{"compound": "GeSiS3", "space_group": "P21/c", "system": "holes", "method": "r2SCAN + spin-orbit coupling", "thermoelectric power (TEP) at 900 K with doping of 1e+18 per cubic centimetre [uV/K]": 753, "thermoelectric power (TEP) at 900 K with doping of 1e+19 per cubic centimetre [uV/K]": 554, "thermoelectric power (TEP) at 900 K with doping of 1e+20 per cubic centimetre [uV/K]": 356, "thermoelectric power (TEP) at 900 K with doping of 1e+21 per cubic centimetre [uV/K]": 155}
{"compound": "BaGaGeH", "space_group": "P3m1, trigonal", "system": "p-type carriers", "method": "r2SCAN + spin-orbit coupling", "remark": "The undoped crystal's own electrons and holes change the coefficient by 10 μV/K or more up to 10¹⁸ per cm³ at 600 K and up to 10¹⁹ at 900 K, and the second set's often at heavier doping and lower temperature too. Those values, of which some even have their sign reversed, hang on the gap, and on giving electrons and holes the same relaxation time. r2SCAN usually makes a gap too narrow. HSE06 gives these bands a gap of 0.81 eV", "thermoelectric power (TEP) at 900 K with doping of 1e+18 per cubic centimetre [uV/K]": -109, "thermoelectric power (TEP) at 900 K with doping of 1e+19 per cubic centimetre [uV/K]": 389, "thermoelectric power (TEP) at 900 K with doping of 1e+20 per cubic centimetre [uV/K]": 262, "thermoelectric power (TEP) at 900 K with doping of 1e+21 per cubic centimetre [uV/K]": 136}
{"compound": "AgCuZnSnSe4", "space_group": "I-4", "system": "electrons", "method": "HSE06 + spin-orbit coupling", "thermoelectric power (TEP) at 900 K with doping of 1e+18 per cubic centimetre [uV/K]": -358, "thermoelectric power (TEP) at 900 K with doping of 1e+19 per cubic centimetre [uV/K]": -200, "thermoelectric power (TEP) at 900 K with doping of 1e+20 per cubic centimetre [uV/K]": -118}
{"compound": "Ge7Si25", "space_group": "P1", "system": "holes", "method": "HSE06 + spin-orbit coupling", "thermoelectric power (TEP) at 900 K with doping of 1e+18 per cubic centimetre [uV/K]": 581, "thermoelectric power (TEP) at 900 K with doping of 1e+19 per cubic centimetre [uV/K]": 425, "thermoelectric power (TEP) at 900 K with doping of 1e+20 per cubic centimetre [uV/K]": 237, "thermoelectric power (TEP) at 900 K with doping of 1e+21 per cubic centimetre [uV/K]": 87}
{"compound": "ordered Sr0.5Ca0.5P", "space_group": "P-62m, hexagonal", "system": "n-type carriers", "method": "r2SCAN + spin-orbit coupling", "remark": "The undoped crystal's own electrons and holes change the coefficient by 10 μV/K or more up to 10¹⁹ per cm³ at 900 K, and the second set's often at heavier doping and lower temperature too. Those values hang on the gap, and on giving electrons and holes the same relaxation time. r2SCAN usually makes a gap too narrow. HSE06 gives these bands a gap of 1.11 eV", "thermoelectric power (TEP) at 900 K with doping of 1e+18 per cubic centimetre [uV/K]": -292, "thermoelectric power (TEP) at 900 K with doping of 1e+19 per cubic centimetre [uV/K]": -504, "thermoelectric power (TEP) at 900 K with doping of 1e+20 per cubic centimetre [uV/K]": -333, "thermoelectric power (TEP) at 900 K with doping of 1e+21 per cubic centimetre [uV/K]": -149}
{"compound": "rutile GeO2", "space_group": "P42/mnm, tetragonal", "system": "p-type carriers", "method": "r2SCAN + spin-orbit coupling", "thermoelectric power (TEP) at 900 K with doping of 1e+18 per cubic centimetre [uV/K]": 686, "thermoelectric power (TEP) at 900 K with doping of 1e+19 per cubic centimetre [uV/K]": 488, "thermoelectric power (TEP) at 900 K with doping of 1e+20 per cubic centimetre [uV/K]": 293, "thermoelectric power (TEP) at 900 K with doping of 1e+21 per cubic centimetre [uV/K]": 127}
{"compound": "LaY2In3Te6", "space_group": "C2/m, monoclinic", "system": "p-type carriers", "method": "r2SCAN + spin-orbit coupling", "remark": "The undoped crystal's own electrons and holes change the coefficient by 10 μV/K or more up to 10¹⁸ per cm³ at 300 K, up to 10¹⁹ at 600 K and up to 10¹⁹ at 900 K, and the second set's often at heavier doping and lower temperature too. Those values hang on the gap, and on giving electrons and holes the same relaxation time. r2SCAN usually makes a gap too narrow. HSE06 gives these bands a gap of 0.28 eV", "thermoelectric power (TEP) at 900 K with doping of 1e+18 per cubic centimetre [uV/K]": 55, "thermoelectric power (TEP) at 900 K with doping of 1e+19 per cubic centimetre [uV/K]": 84, "thermoelectric power (TEP) at 900 K with doping of 1e+20 per cubic centimetre [uV/K]": 86}
{"compound": "Zn2Ta2O7", "space_group": "C2/c", "system": "electrons", "method": "HSE06 + spin-orbit coupling", "thermoelectric power (TEP) at 900 K with doping of 1e+18 per cubic centimetre [uV/K]": -717, "thermoelectric power (TEP) at 900 K with doping of 1e+19 per cubic centimetre [uV/K]": -519, "thermoelectric power (TEP) at 900 K with doping of 1e+20 per cubic centimetre [uV/K]": -322, "thermoelectric power (TEP) at 900 K with doping of 1e+21 per cubic centimetre [uV/K]": -133}
{"compound": "Cu(NH3)2Br", "space_group": "C2/c, monoclinic", "system": "n-type carriers", "method": "r2SCAN + spin-orbit coupling", "thermoelectric power (TEP) at 900 K with doping of 1e+18 per cubic centimetre [uV/K]": -550, "thermoelectric power (TEP) at 900 K with doping of 1e+19 per cubic centimetre [uV/K]": -353, "thermoelectric power (TEP) at 900 K with doping of 1e+20 per cubic centimetre [uV/K]": -169}
{"compound": "C15 Laves phase BaPd2", "system": "n-type carriers", "method": "r2SCAN + spin-orbit coupling", "remark": "The undoped crystal's own electrons and holes change the coefficient by 10 μV/K or more up to 10²¹ per cm³ at 300 K, up to 10²¹ at 600 K and up to 10²¹ at 900 K, and the second set's often at heavier doping and lower temperature too. Those values hang on the overlap, and on giving electrons and holes the same relaxation time. HSE06 gives these bands no gap", "thermoelectric power (TEP) at 900 K with doping of 1e+18 per cubic centimetre [uV/K]": -47, "thermoelectric power (TEP) at 900 K with doping of 1e+19 per cubic centimetre [uV/K]": -48, "thermoelectric power (TEP) at 900 K with doping of 1e+20 per cubic centimetre [uV/K]": -51, "thermoelectric power (TEP) at 900 K with doping of 1e+21 per cubic centimetre [uV/K]": -67}
{"compound": "Sm4O4Se3", "space_group": "Amm2, orthorhombic", "system": "p-type carriers", "method": "r2SCAN + spin-orbit coupling", "thermoelectric power (TEP) at 900 K with doping of 1e+18 per cubic centimetre [uV/K]": 744, "thermoelectric power (TEP) at 900 K with doping of 1e+19 per cubic centimetre [uV/K]": 546, "thermoelectric power (TEP) at 900 K with doping of 1e+20 per cubic centimetre [uV/K]": 348, "thermoelectric power (TEP) at 900 K with doping of 1e+21 per cubic centimetre [uV/K]": 151}
{"compound": "Na3P3O6N3H3·H2O", "space_group": "C2, monoclinic", "system": "p-type carriers", "method": "r2SCAN + spin-orbit coupling", "remark": "The holes are so heavy that they may hop rather than move in bands, which the calculation assumes", "thermoelectric power (TEP) at 900 K with doping of 1e+18 per cubic centimetre [uV/K]": 805, "thermoelectric power (TEP) at 900 K with doping of 1e+19 per cubic centimetre [uV/K]": 606, "thermoelectric power (TEP) at 900 K with doping of 1e+20 per cubic centimetre [uV/K]": 408, "thermoelectric power (TEP) at 900 K with doping of 1e+21 per cubic centimetre [uV/K]": 210}
{"compound": "SrB2O4", "space_group": "Pbcn, orthorhombic", "system": "p-type carriers", "method": "r2SCAN + spin-orbit coupling", "thermoelectric power (TEP) at 900 K with doping of 1e+18 per cubic centimetre [uV/K]": 824, "thermoelectric power (TEP) at 900 K with doping of 1e+19 per cubic centimetre [uV/K]": 626, "thermoelectric power (TEP) at 900 K with doping of 1e+20 per cubic centimetre [uV/K]": 427, "thermoelectric power (TEP) at 900 K with doping of 1e+21 per cubic centimetre [uV/K]": 231}
{"compound": "MgSc2S4", "space_group": "Fd-3m, cubic", "system": "n-type carriers", "method": "r2SCAN + spin-orbit coupling", "thermoelectric power (TEP) at 900 K with doping of 1e+18 per cubic centimetre [uV/K]": -681, "thermoelectric power (TEP) at 900 K with doping of 1e+19 per cubic centimetre [uV/K]": -484, "thermoelectric power (TEP) at 900 K with doping of 1e+20 per cubic centimetre [uV/K]": -294, "thermoelectric power (TEP) at 900 K with doping of 1e+21 per cubic centimetre [uV/K]": -132}
{"compound": "ScV3O9", "space_group": "C2/c", "system": "holes", "method": "HSE06 + spin-orbit coupling", "remark": "The holes are so heavy that they may hop rather than move in bands, which the calculation assumes", "thermoelectric power (TEP) at 900 K with doping of 1e+18 per cubic centimetre [uV/K]": 840, "thermoelectric power (TEP) at 900 K with doping of 1e+19 per cubic centimetre [uV/K]": 642, "thermoelectric power (TEP) at 900 K with doping of 1e+20 per cubic centimetre [uV/K]": 443, "thermoelectric power (TEP) at 900 K with doping of 1e+21 per cubic centimetre [uV/K]": 244}
{"compound": "GaAl3Sb4", "space_group": "P-43m", "system": "holes", "method": "r2SCAN + spin-orbit coupling", "remark": "The undoped crystal's own electrons and holes change the coefficient by 10 μV/K or more up to 10¹⁸ per cm³ at 900 K, and the second set's often at heavier doping and lower temperature too. Those values hang on the gap, and on giving electrons and holes the same relaxation time. r2SCAN usually makes a gap too narrow. HSE06 gives these bands a gap of 0.90 eV", "thermoelectric power (TEP) at 900 K with doping of 1e+18 per cubic centimetre [uV/K]": 224, "thermoelectric power (TEP) at 900 K with doping of 1e+19 per cubic centimetre [uV/K]": 382, "thermoelectric power (TEP) at 900 K with doping of 1e+20 per cubic centimetre [uV/K]": 206, "thermoelectric power (TEP) at 900 K with doping of 1e+21 per cubic centimetre [uV/K]": 85}
{"compound": "YScN2", "space_group": "R-3m, rhombohedral", "system": "p-type carriers", "method": "r2SCAN + spin-orbit coupling", "remark": "The undoped crystal's own electrons and holes change the coefficient by 10 μV/K or more up to 10¹⁹ per cm³ at 600 K and up to 10¹⁹ at 900 K, and the second set's often at heavier doping and lower temperature too. Those values, of which some even have their sign reversed, hang on the gap, and on giving electrons and holes the same relaxation time. r2SCAN usually makes a gap too narrow. HSE06 gives these bands a gap of 0.94 eV", "thermoelectric power (TEP) at 900 K with doping of 1e+18 per cubic centimetre [uV/K]": -100, "thermoelectric power (TEP) at 900 K with doping of 1e+19 per cubic centimetre [uV/K]": 104, "thermoelectric power (TEP) at 900 K with doping of 1e+20 per cubic centimetre [uV/K]": 263, "thermoelectric power (TEP) at 900 K with doping of 1e+21 per cubic centimetre [uV/K]": 115}
{"compound": "Si2ON2", "space_group": "Cmc21, orthorhombic", "system": "n-type carriers", "method": "HSE06 + spin-orbit coupling", "thermoelectric power (TEP) at 900 K with doping of 1e+18 per cubic centimetre [uV/K]": -538, "thermoelectric power (TEP) at 900 K with doping of 1e+19 per cubic centimetre [uV/K]": -341, "thermoelectric power (TEP) at 900 K with doping of 1e+20 per cubic centimetre [uV/K]": -159}
{"compound": "La4As2O4S5", "space_group": "P1, triclinic", "system": "p-type carriers", "method": "r2SCAN + spin-orbit coupling", "thermoelectric power (TEP) at 900 K with doping of 1e+18 per cubic centimetre [uV/K]": 732, "thermoelectric power (TEP) at 900 K with doping of 1e+19 per cubic centimetre [uV/K]": 533, "thermoelectric power (TEP) at 900 K with doping of 1e+20 per cubic centimetre [uV/K]": 334, "thermoelectric power (TEP) at 900 K with doping of 1e+21 per cubic centimetre [uV/K]": 128}
{"compound": "rock-salt HfC", "space_group": "Fm-3m", "system": "electrons", "method": "HSE06 + spin-orbit coupling", "thermoelectric power (TEP) at 900 K with doping of 1e+18 per cubic centimetre [uV/K]": -23, "thermoelectric power (TEP) at 900 K with doping of 1e+19 per cubic centimetre [uV/K]": -23, "thermoelectric power (TEP) at 900 K with doping of 1e+20 per cubic centimetre [uV/K]": -23, "thermoelectric power (TEP) at 900 K with doping of 1e+21 per cubic centimetre [uV/K]": -24}
{"compound": "NH4In(HPO3)2", "space_group": "P63mc", "system": "electrons", "method": "HSE06 + spin-orbit coupling", "thermoelectric power (TEP) at 900 K with doping of 1e+18 per cubic centimetre [uV/K]": -618, "thermoelectric power (TEP) at 900 K with doping of 1e+19 per cubic centimetre [uV/K]": -420, "thermoelectric power (TEP) at 900 K with doping of 1e+20 per cubic centimetre [uV/K]": -230, "thermoelectric power (TEP) at 900 K with doping of 1e+21 per cubic centimetre [uV/K]": -71}
{"compound": "BaSr2Hf2O7", "space_group": "I4/mmm", "system": "holes", "method": "HSE06 + spin-orbit coupling", "thermoelectric power (TEP) at 900 K with doping of 1e+18 per cubic centimetre [uV/K]": 810, "thermoelectric power (TEP) at 900 K with doping of 1e+19 per cubic centimetre [uV/K]": 611, "thermoelectric power (TEP) at 900 K with doping of 1e+20 per cubic centimetre [uV/K]": 414, "thermoelectric power (TEP) at 900 K with doping of 1e+21 per cubic centimetre [uV/K]": 229}
{"compound": "Cu2SiSeS2", "space_group": "Imm2, orthorhombic", "system": "p-type carriers", "method": "r2SCAN + spin-orbit coupling", "remark": "The undoped crystal's own electrons and holes change the coefficient by 10 μV/K or more up to 10¹⁹ per cm³ at 600 K and up to 10²⁰ at 900 K, and the second set's often at heavier doping and lower temperature too. Those values, of which some even have their sign reversed, hang on the gap, and on giving electrons and holes the same relaxation time. r2SCAN usually makes a gap too narrow. HSE06 gives these bands a gap of 1.26 eV", "thermoelectric power (TEP) at 900 K with doping of 1e+18 per cubic centimetre [uV/K]": -168, "thermoelectric power (TEP) at 900 K with doping of 1e+19 per cubic centimetre [uV/K]": 21, "thermoelectric power (TEP) at 900 K with doping of 1e+20 per cubic centimetre [uV/K]": 271, "thermoelectric power (TEP) at 900 K with doping of 1e+21 per cubic centimetre [uV/K]": 111}
{"compound": "HfZr2Ni3PdAs4", "space_group": "Pm, monoclinic", "system": "p-type carriers", "method": "r2SCAN + spin-orbit coupling", "remark": "The undoped crystal's own electrons and holes change the coefficient by 10 μV/K or more up to 10²¹ per cm³ at 300 K, up to 10²¹ at 600 K and up to 10²¹ at 900 K, and the second set's often at heavier doping and lower temperature too. Those values, of which some even have their sign reversed, hang on the overlap, and on giving electrons and holes the same relaxation time. r2SCAN can close a real gap. HSE06 gives these bands no gap", "thermoelectric power (TEP) at 900 K with doping of 1e+18 per cubic centimetre [uV/K]": -16, "thermoelectric power (TEP) at 900 K with doping of 1e+19 per cubic centimetre [uV/K]": -15, "thermoelectric power (TEP) at 900 K with doping of 1e+20 per cubic centimetre [uV/K]": -13, "thermoelectric power (TEP) at 900 K with doping of 1e+21 per cubic centimetre [uV/K]": 7}